gas-phase reaction Nb(OiPr)5 → Nb(OiPr)4 + OiPr
functional: PBE0-D3(BJ)
Nb-O bond distance to the departing ligand in the reactant complex: 1.918 Å
total Wiberg-Mayer bond order to the leaving ligand: 0.87
inverse compliance constant of the breaking bond: 294 N/m
QTAIM charge of the leaving ligand in the reactant: -0.59 e
unrelaxed electronic dissociation energy: 453 kJ/mol

gas-phase reaction NbCl5(thf) → NbCl5 + THF, thf: tetrahydrofuran
functional: PBE0-D3(BJ)
Nb-O bond distance to the departing ligand in the reactant complex: 2.244 Å
total Wiberg-Mayer bond order to the leaving ligand: 0.32
inverse compliance constant of the breaking bond: 90 N/m
QTAIM charge of the leaving ligand in the reactant: 0.09 e
unrelaxed electronic dissociation energy: 140 kJ/mol

the gas-phase reaction NbF4(OEt) → NbF4 + OEt
functional: PBE0-D3(BJ)
Nb-O bond distance to the departing ligand in the reactant complex: 1.808 Å
total Wiberg-Mayer bond order to the leaving ligand: 1.17
inverse compliance constant of the breaking bond: 474 N/m
QTAIM charge of the leaving ligand in the reactant: -0.44 e
unrelaxed electronic dissociation energy: 479 kJ/mol

the gas-phase reaction Nb(NtBu)(OH)3 → Nb(NtBu)(OH)2 + OH
functional: PBE0-D3(BJ)
Nb-O bond distance to the departing ligand in the reactant complex: 1.913 Å
total Wiberg-Mayer bond order to the leaving ligand: 0.90
inverse compliance constant of the breaking bond: 352 N/m
QTAIM charge of the leaving ligand in the reactant: -0.61 e
unrelaxed electronic dissociation energy: 513 kJ/mol